Calculated properties

PBEsol on r2SCAN geometries gives vacancy-mediated migration of Co in titanium disilicide (TiSi2) (Fddd, #70) (starting from Co_Si + V_Si, lowest-energy pair with Co moved to the Ti site, axes a < b < c) a transition-state cobalt magnetic moment of 0 Bohr magnetons.